| Compound | Space group | Case | Method | Remark | Huang Rhys factor (charge 0, from the geometry of charge -1) | Effective phonon energy (charge 0, along the 0/-1 configuration coordinate) [meV] | Effective phonon energy (charge -1, along the 0/-1 configuration coordinate) [meV] | Emission width at 0 K (hole capture at charge -1) [eV] |
|---|---|---|---|---|---|---|---|---|
| α-Al2O3 | R-3c | interstitial Ta, net spin 1 μB at charge 0 and 2 μB at charge -1, in a metastable form at charge 0 | DFT-HSE06 | one charge is never the lowest (negative U); the spin is unsure; one vibration describes it poorly; such values missed their lab check | 47 | 41 | 47 | 0.52 |